{"formula": "(112̄0)-oriented LiCrSe₂ surface", "sg": "P3̄m1", "case": "10.9 Å thick film", "xc": "LDA+U", "largest spin moment on one atom [μB]": 3.434}
{"formula": "Ca₃Sc₂HfAs₆", "sg": "C2/m", "xc": "MACE-MPA-0 (machine-learned potential)", "shear modulus (Hill average) [GPa]": 30.11, "Young's modulus (Hill average) [GPa]": 78.19, "Poisson's ratio (Hill average)": 0.299, "longitudinal speed of sound in a polycrystal [km/s]": 4.586, "transverse speed of sound in a polycrystal [km/s]": 2.458, "elastic Debye temperature [K]": 286.2}
{"formula": "MoCuAl2", "sg": "Cmmm", "case": "neutral Al vacancy, 32-atom cell, from the pure elements", "xc": "r²SCAN", "formation energy [eV]": 2.72}
{"formula": "MgLaAgSi₂", "sg": "I4̄m2", "case": "neutral vacancy on the Ag sublattice (VAg), supercell of 25 atoms", "xc": "PBEsol", "density of states within about 0.4 eV of the Fermi level [states/eV per atom]": 0.405}